At the MS2 level, hcp Ho (remark: 4f moments left out) shows a spin magnetic moment μ_S on the holmium atom of 0.00 μB. Experimentally, Ho (P63/mmc) has an ordered moment of 9.5 μB (hexagonal, for Ho, neutron diffraction).